DFT results

We ran linear response in r²SCAN on NbRhSi (space group No. 62) and found that its λ is 0.139. When Lu2O5Ti (space group No. 63) is calculated with HSE06, the calculated VBM–CBM gap is 4.87 eV. When Si2TeSe (space group R-3m) is calculated with r2SCAN, the calculated VBM–CBM gap is 0.00 eV. We ran r²SCAN+rVV10 on NaCd2 (space group P6/mmm) and found that its compression modulus is 34 GPa. We ran r2SCAN on Fe5Ir3 (space group No. 123) and found that its ρ_calc is 13.48 g/cc, its E_hull (compound itself excluded from the hull) is 18 meV/atom, its energy of cohesion is 5.75 eV per atom and its total DOS at the Fermi energy is 0.30 per eV per atom. We ran a photodiode's simulation (drift-diffusion, with HSE06's gap and AMSET on r²SCAN's bands) on AsNaS2 (space group No. 14) (remark: for evenly absorbed light, since the calculation absorbs none) and found that its photodiode cut-off frequency is 1.08 GHz and its saturation current density J_sat is 167.3 A/cm². When Ag2CdGeS4 (space group Pmn21) is calculated with r²SCAN+rVV10, the lattice contribution to the thermal conductivity at 300 K, maximized over direction (Boltzmann equation, r2SCAN functional) is 0.73 W/(m K). We ran r2SCAN on BaGa2Se6Si (space group No. 1) and found that its lattice contribution to the thermal conductivity at 300 K, maximized over direction (Boltzmann equation, r2SCAN functional) is 0.77 W/(m K).